Computed values

Calculations on Sr2YInS5 [Cmc21] with r²SCAN + spin-orbit coupling yield a spin-orbit-induced spin splitting in the valence band of 9 meV, a k-linear spin-splitting coefficient of the valence band of 0.17 eV Å and a SOC-induced conduction-band spin splitting of 0.00 meV.

With r²SCAN + spin-orbit coupling, we obtain for CsAuS [Cmcm] a spin-orbit-induced spin splitting in the valence band of 0.00 meV, a k-linear spin-splitting coefficient of the valence band of 0.00 eV Å, a SOC-induced conduction-band spin splitting of 0.00 meV and a conduction band spin splitting parameter αc of 0.00 eV Å.

Calculations on Fr2SrTa2O7 [I4/mmm] with r²SCAN + spin-orbit coupling yield a spin-orbit-induced spin splitting in the valence band of 0.00 meV, a k-linear spin-splitting coefficient of the valence band of 0.00 eV Å, a SOC-induced conduction-band spin splitting of 0.00 meV and a conduction band spin splitting parameter αc of 0.00 eV Å.

Calculations on NaTlCl4 [I41/a] with r²SCAN + spin-orbit coupling yield a spin-orbit-induced spin splitting in the valence band of 0.00 meV, a k-linear spin-splitting coefficient of the valence band of 0.00 eV Å, a SOC-induced conduction-band spin splitting of 0.00 meV and a conduction band spin splitting parameter αc of 0.00 eV Å.

Calculations on CsRbGa2Cl8 [R-3] with r²SCAN + spin-orbit coupling yield a spin-orbit-induced spin splitting in the valence band of 0.00 meV, a k-linear spin-splitting coefficient of the valence band of 0.00 eV Å, a SOC-induced conduction-band spin splitting of 0.00 meV and a conduction band spin splitting parameter αc of 0.00 eV Å.

Calculations on Rb2PH [Pnma] with r²SCAN + spin-orbit coupling yield a spin-orbit-induced spin splitting in the valence band of 0.00 meV, a k-linear spin-splitting coefficient of the valence band of 0.00 eV Å, a SOC-induced conduction-band spin splitting of 0.00 meV and a conduction band spin splitting parameter αc of 0.00 eV Å.

With r²SCAN + spin-orbit coupling, we obtain for BaTe (barium monotelluride) [P63/mmc] a spin-orbit-induced spin splitting in the valence band of 0.00 meV, a k-linear spin-splitting coefficient of the valence band of 0.00 eV Å, a SOC-induced conduction-band spin splitting of 0.00 meV and a conduction band spin splitting parameter αc of 0.00 eV Å.

With r²SCAN + spin-orbit coupling, we obtain for Ga3AlBr6 [Cmc21] a spin-orbit-induced spin splitting in the valence band of 8 meV, a SOC-induced conduction-band spin splitting of 0.00 meV and a conduction band spin splitting parameter αc of 0.10 eV Å.

Calculations on LaZnInTe3 [Cmcm] with r²SCAN + spin-orbit coupling yield a spin-orbit-induced spin splitting in the valence band of 0.00 meV, a k-linear spin-splitting coefficient of the valence band of 0.00 eV Å, a SOC-induced conduction-band spin splitting of 0.00 meV and a conduction band spin splitting parameter αc of 0.00 eV Å.

Calculations on Rb3TaPo2S2 [Fmm2] with r²SCAN + spin-orbit coupling yield a spin-orbit-induced spin splitting in the valence band of 27 meV, a k-linear spin-splitting coefficient of the valence band of 0.12 eV Å, a SOC-induced conduction-band spin splitting of 21 meV and a conduction band spin splitting parameter αc of 0.40 eV Å.

With r²SCAN + spin-orbit coupling, we obtain for Ca7V3N9 [P21/m] a spin-orbit-induced spin splitting in the valence band of 0.00 meV, a k-linear spin-splitting coefficient of the valence band of 0.00 eV Å, a SOC-induced conduction-band spin splitting of 0.00 meV and a conduction band spin splitting parameter αc of 0.00 eV Å.

With r²SCAN + spin-orbit coupling, we obtain for SrVO2(SeO3)F [Pbca] a spin-orbit-induced spin splitting in the valence band of 0.00 meV, a k-linear spin-splitting coefficient of the valence band of 0.00 eV Å, a SOC-induced conduction-band spin splitting of 0.00 meV and a conduction band spin splitting parameter αc of 0.00 eV Å.

With r²SCAN + spin-orbit coupling, we obtain for K2Cu2ThSe4 [C2/m] a spin-orbit-induced spin splitting in the valence band of 0.00 meV, a k-linear spin-splitting coefficient of the valence band of 0.00 eV Å, a SOC-induced conduction-band spin splitting of 0.00 meV and a conduction band spin splitting parameter αc of 0.00 eV Å.

With r²SCAN + spin-orbit coupling, we obtain for LiRh(CO3)2 [R-3] a spin-orbit-induced spin splitting in the valence band of 0.00 meV, a k-linear spin-splitting coefficient of the valence band of 0.00 eV Å, a SOC-induced conduction-band spin splitting of 0.00 meV and a conduction band spin splitting parameter αc of 0.00 eV Å.

With r²SCAN + spin-orbit coupling, we obtain for Nb12O29(SeO4) [C2] a spin-orbit-induced spin splitting in the valence band of 1 meV and a SOC-induced conduction-band spin splitting of 0.00 meV.

With r²SCAN + spin-orbit coupling, we obtain for FrZnBr3 [C2/m] a spin-orbit-induced spin splitting in the valence band of 0.00 meV, a k-linear spin-splitting coefficient of the valence band of 0.00 eV Å, a SOC-induced conduction-band spin splitting of 0.00 meV and a conduction band spin splitting parameter αc of 0.00 eV Å.